Computed values

A neutral S-site vacancy (V_S) in Bi2O21S6 (space group No. 2) (site 2i at 0.2 0.67 0.91, S-rich) was studied in r2SCAN, where its formation energy before relaxation equals 13.02 eV and its change in total magnetization equals 2 μB.